Calculated properties

r2SCAN meta-GGA predicts that RbK(BF4)2 (R-3m) has a mean Bader basin volume (Rb) of 26.6 Å³, a mean Bader basin volume (K) of 18.3 Å³, a mean Bader basin volume (B) of 1.0 Å³ and a mean Bader basin volume (F) of 15.7 Å³. r²SCAN+rVV10 gives SrCaBi (P4/nmm, no. 129) a mean Bader basin volume (Sr) of 23.9 Å³, a mean Bader basin volume (Ca) of 17.7 Å³ and a mean Bader basin volume (Bi) of 60.7 Å³. r2SCAN meta-GGA predicts that Ti2Ga3 (P4/m) has a mean Bader basin volume (Ti) of 11.7 Å³ and a mean Bader basin volume (Ga) of 18.0 Å³. r²SCAN+U predicts that CoV₃O₈ (P1, no. 1) has a mean Bader basin volume (Co) of 11.9 Å³, a mean Bader basin volume (V) of 8.1 Å³ and a mean Bader basin volume (O) of 19.1 Å³.